First-principles data

trigonal Rb2HfAs2S6 (No. 147)
functional: r2SCAN+rVV10 shifted to the HSE06 gap
long-wavelength limit of the optical refractive index n∞: 2.42
ε∞: 5.85
RI at 589 nm: 2.67
optical anisotropy Δn in the long-wavelength limit: 0.355
birefringence at 589 nm: 0.548
lowest photon energy with direct absorption coefficient α_dir ≥ 1 μm⁻¹: 2.72 eV

rhombohedral CaLaY2 (No. 166)
functional: r²SCAN
σ_abs/V for a small spherical nanoparticle in water at λ = 400–700 nm: 24 μm²/μm³
σ_abs/V for a small spherical nanoparticle in water at λ = 700–1350 nm: 5.2 μm²/μm³